First-principles data

Crystal  Space group  Case  Functional  Remark  Result
Ge2WO5  No. 2  -  r²SCAN  -  formation energy per atom -1.76 eV/atom
AlPt3O2  No. 164  -  r²SCAN  the magnetic order is undecided  maximum local magnetic moment 0.28 μB; spontaneous magnetization 0.07 T; spin polarization ratio at the Fermi energy (absolute value) 21 %; ferromagnetic stabilization energy relative to the lowest competing magnetic order 0.0 meV per magnetic atom
Zr3Se5  No. 2  spin polarisation off  r2SCAN+rVV10  -  crystal density 5.76 g/cc; atomization energy per atom 5.53 eV/atom; Fermi-level density of states 0.346 per eV per atom
ZnHfSr2  No. 123  -  r²SCAN  -  crystal density 4.82 g/cc; formation energy with respect to competing phases 18 meV per atom; atomization energy per atom 2.97 eV/atom; Fermi-level density of states 0.55 per eV per atom
Sn2B2O7  C2/m  (100) surface  r²SCAN  -  E_surf 0.92 J m⁻²
VCu2S2  No. 164  -  r2SCAN+rVV10  -  formation energy per atom -0.56 eV/atom
Ta2AgYTe6  No. 2  spin polarisation off  r2SCAN+rVV10  -  formation energy per atom -0.63 eV/atom
AuMn3  No. 194  -  r²SCAN  -  bulk elastic modulus 101 GPa
CoRb2O3  No. 64  -  HSE06  -  calculated band gap 3.13 eV
FeO  No. 71  start: HSE06  DFT (HSE06)  -  HSE06 band gap before the G0W0 quasiparticle correction 2.02 eV
Au2ZnSiS4  No. 82  -  r²SCAN  -  atomic volume 20.4 Å³ per atom
Al2Co2Si  No. 116  -  r²SCAN  -  formation energy per atom -0.30 eV/atom
MnCoZn4Ge3Te9  No. 8  -  r²SCAN  -  atomic volume 28.6 Å³ per atom
NiTaO4  I41md  -  r2SCAN+U  -  maximum local magnetic moment 1.17 μB; spontaneous magnetization 0.18 T; ferromagnetic stabilization energy relative to the lowest competing magnetic order 38 meV per magnetic atom
Al3Be7Co6  No. 123  -  r²SCAN  -  formation energy per atom -0.29 eV/atom
Co5Cu2O8  No. 10  -  r2SCAN+U  -  stabilisation energy of the lowest-energy order found (collinear or non-collinear) with respect to the candidate's own magnetic order 0.0 meV per magnetic atom; stabilisation energy of non-collinear magnetic order at fixed crystal structure 0.0 meV per magnetic atom; noncollinear (NCL) energy gain ΔE vs. the lowest collinear (CL) state 0.0 meV per magnetic atom; energy gain of noncoplanar order over the lowest coplanar or collinear state 0.0 meV per magnetic atom; stabilization energy of the lowest collinear or noncollinear state relative to the ferromagnet 274 meV per magnetic atom; net magnetization μ₀M with unconstrained spin directions 0.00 T